We ran DFT-PBEsol on HfIr in P4/mmm and found that its average volume per atom is 17 Å³ per atom.

We ran HISS on B20 CoGe in P213 (remark: without LO-TO splitting) and found that its highest-frequency Γ mode without LO–TO splitting is 321 cm⁻¹.

When TiPt₂Se₅Te in Cm is calculated with SCAN+rVV10, the computed minimum direct band gap is 0.431 eV.

We ran DFT-r2SCAN on Li₂CaPbBr₆ in R3 and found that its average volume per atom is 29 Å³ per atom.

We ran DFT-HSE06 on NaHfS₂ in R3̄m and found that its average DOS within approximately ±0.2 eV of the Fermi level is 0.279 states/eV per atom, its average Fermi velocity is 7.183 10⁵ m/s, its Voigt–Reuss–Hill shear modulus is 41.82 GPa, its Hill-averaged Young's modulus is 103.7 GPa, its elastic stiffness constant C11 is 144.4 GPa and its elastic stiffness constant C12 is 37.56 GPa.

When Ar in Pm-3n (at 3 GPa) is calculated with rVV10 (remark: without LO-TO splitting), the highest-frequency Γ mode without LO–TO splitting is 219 cm⁻¹.

When V2GaN in P63/mmc is calculated with DFT-r2SCAN, the average volume per atom is 12 Å³ per atom.

When MnV₃P₂ in I4mm is calculated with LAK, the average DOS within approximately ±0.2 eV of the Fermi level is 0.626 states/eV per atom, the spin polarization near the Fermi level is 5.59 % and the maximum atom-resolved spin moment is 3.550 μ_B.